Compound	Case	Method	Remark	Result
dried a-SiO₂ with strained, exposed Si atoms and 1.4 free OH groups per nm²	Cl atom (bonded to Si of the surface) of reacted HfCl4 (split into Cl3Hf (on O) and Cl (on Si)), coverage 0.69 per nm²	r2SCAN ΔSCF on r2SCAN+rVV10 geometries	not checked against measurements; one small patch, and a learned potential made the glass; the surface is metastable, as it has a lower form; other products may be lower	Cl 2p3/2 binding energy minus that of Cl bonded to Hf in gaseous HfCl₄ -0.13 eV; Cl 2p3/2 binding-energy shift excluding final-state relaxation, relative to Cl bound to Hf in gaseous HfCl₄ 0.17 eV; screening contribution to the Cl 2p3/2 binding energy shift with respect to Cl bound to Hf in gaseous HfCl₄ -0.30 eV
clean (1̄11) face of HfO₂ in the monoclinic phase	Cl atom (bonded to Hf, and to 2 Hf of the surface) of intact adsorbed HfCl4, coverage 0.76 per nm²	HSE06 ΔSCF on r2SCAN+rVV10 geometries	not checked against measurements; partly dissociated, with a bond stretched by over 18%	Cl 2p3/2 binding energy minus that of Cl bonded to Hf in gaseous HfCl₄ -2.32 eV